Computed values

Zr2Rh2Ga3 (C2/m) | r2SCAN meta-GGA | occupation n_4d per Zr atom 2.9 | occupied Zr 4d band centre relative to EF -2.31 eV | occupation n_4d per Rh atom 8.3 | occupied Rh 4d band centre relative to EF -3.03 eV | occupation n_4s per Ga atom 1.1 | occupied Ga 4s band centre relative to EF -7.27 eV
Nb2 Pd8 Ta1 (C2/m, monoclinic) | r2SCAN meta-GGA | N_5d(EF) of Ta in states/(eV·Ta atom) 0.84 | N_4d(EF) of Nb in states/(eV·Nb atom) 1.54 | N_4d(EF) of Pd in states/(eV·Pd atom) 0.31
RaCuCmS3 (Cmcm, orthorhombic) | HSE06 hybrid DFT | computed direct band gap 2.41 eV | computed SOC-corrected band gap 2.14 eV
Ag3 Ca1 Cl6 (P-1, triclinic) | r2SCAN+rVV10 | net spin moment 0.00 μB/atom
Pd3Se8 (R-3) | r2SCAN meta-GGA | volume per atom 21.5 Å³/atom
Al5 Hf1 Mn1 Ni1 (I4mm, tetragonal) | r2SCAN meta-GGA | zz component of the Hf electric-field-gradient tensor in its principal axis system -1.67 ×10²¹ V/m² | hafnium electric field gradient (EFG) asymmetry parameter 0.00 | modulus of the hafnium nuclear quadrupole coupling e²Qq/h 136 MHz | highest Hf NQR frequency 29.2 MHz | zz component of the Mn electric-field-gradient tensor in its principal axis system -1.44 ×10²¹ V/m² | manganese electric field gradient (EFG) asymmetry parameter 0.00
Cr1 Ga2 Rh4 Y1 (P4/mmm, tetragonal) | r2SCAN meta-GGA | average Y Bader charge 1.61 e | average Cr Bader charge 0.98 e | average Rh Bader charge -0.82 e | average Ga Bader charge 0.33 e
Cl6 Cs2 Hg1 Pd1 (I4/mmm, tetragonal) | HSE06 hybrid DFT | computed band gap 2.16 eV
Al2 Co1 La3 O9 (P-3m1, trigonal) | r2SCAN+U | ab-plane hole mass 5.4 m_0 | mh* (∥ c) 4.5 m_0
Cs2MnF5 (P4/mmm) | r2SCAN+U | occupation n_5p per Cs atom 6.0 | occupied Cs 5p band centre relative to the VBM -6.51 eV | occupation n_3d per Mn atom 4.8 | occupied Mn 3d band centre relative to the VBM -3.35 eV | occupation n_2p per F atom 5.7 | occupied F 2p band centre relative to the VBM -3.25 eV
Zn2P4O12·8H2O (P-1) | r2SCAN meta-GGA | volume per atom 9.6 Å³/atom
Ga1 Ge4 La4 Ni2 (C2/m, monoclinic) | r2SCAN meta-GGA | lightness (L*) 76 | a* (CIELAB colour) 1 | b* (CIELAB color) 2 | CIELAB chroma C* 2